First-principles data

At the PET-OMat-S (machine-learned potential) level, orthorhombic Zr3Pt4Ge4 (Immm) shows a formation energy of -0.81 eV per atom.
At the PET-OMAD-S (machine-learned potential) level, monoclinic Cd4SSe2Te (P2/m) shows a shear modulus (Hill average) of 27.81 GPa, a Young's modulus (Hill average) of 72.58 GPa, a Poisson's ratio (Hill average) of 0.305, a longitudinal speed of sound in a polycrystal of 3.776 km/s, a transverse speed of sound in a polycrystal of 2.000 km/s and an elastic Debye temperature of 234.3 K.
According to DFT (r2SCAN), cubic LiYRhSb (F-43m) has a volume of 18.1 Å³ per atom.
According to PET-MAD-S 1.6 (machine-learned potential), hexagonal Sr5Ga5Si (P-6m2) has a volume of 26.6 Å³ per atom.
At the DFT (r2SCAN) level, rhombohedral Ga2Al2B3N7 (R3m) shows an electron effective mass of 0.45 electron masses.
At the DFT (r2SCAN) level, trigonal PtCo4Ni3 (P3m1) shows a magnetic moment of 1.23 μB per atom.
According to hybrid DFT (HSE06), tetragonal Mg4LaIn3 (P4/mmm) has an elastic constant C33 of 76.64 GPa, an elastic constant C44 of 28.59 GPa, a Poisson's ratio (Hill average) of 0.257, a longitudinal speed of sound in a polycrystal of 4.205 km/s, a transverse speed of sound in a polycrystal of 2.405 km/s and an elastic Debye temperature of 267.1 K.
At the DFT (PBEsol) level, gamma-Ba4Ta2O9 (P6_3/m) (+1.2% uniaxial strain along [1-100]) shows a calculated smallest direct gap of 4.126 eV.